Simulation summary

Q: What does optB88-vdW//r2SCAN+rVV10 give for the reaction Ru(tmm)(CO)3 → Ru(tmm)(CO)2* + CO* (Ru(tmm)(CO)3 = tricarbonyl(trimethylenemethane)ruthenium) at a full inhibitor layer of pinacolborane (bound by HBpin → HBpin*; 2.2 per nm²), less one molecule per cell, on bare TiN(100) (1.78 nm² cell) (remark: not checked against measurements; an unconfirmed saddle; its electronic state is in doubt; the inhibitors move aside, over an unknown barrier)?
A: The transition-state energy (relative to the separated reactants) is -0.77 eV, the activation barrier (from the adsorbed state) is 0.52 eV and the shift of the transition-state energy by the inhibitor (inhibited less uninhibited surface, each at its best site) is -0.19 eV.

Q: What does rev-vdW-DF2//r2SCAN+rVV10 give for an inhibitor layer of aniline (bound by aniline + OH* → C6H6N* + H2O) on hydroxylated monoclinic HfO2(-111), with 2.3 terminal OH and 2.3 bridging OH per nm² (1.31 nm² cell) (remark: r2SCAN+rVV10 missed its lab check on layers' densities and losses; the full layer is unfavourable at 200 °C and 100 Pa)?
A: The saturation coverage (until sites run out or further molecules gain over 0.5 eV less than the first) is 4.6 molecules per nm².